DFT results

* AlGaCaSi (#164), start: r²SCAN: G0W0 from r2SCAN G_0W_0(r²SCAN) QP spectral weight Z at the Fermi energy 0.71, G0W0/r2SCAN relative band narrowing at E$_F$ -11 %, r2SCAN+G0W0 occupied QP bandwidth 10.85 eV
* TaSc$_2$S$_6$ (#148), start: r²SCAN: G0W0 from r2SCAN G_0W_0(r²SCAN) QP spectral weight Z at the Fermi energy 0.62, G0W0/r2SCAN relative band narrowing at E$_F$ 3 %, r2SCAN+G0W0 occupied QP bandwidth 4.44 eV
* ZrBeTe (#63), start: r²SCAN: G0W0 from r2SCAN G_0W_0(r²SCAN) QP spectral weight Z at the Fermi energy 0.69, G0W0/r2SCAN relative band narrowing at E$_F$ 0.00 %, r2SCAN+G0W0 occupied QP bandwidth 6.96 eV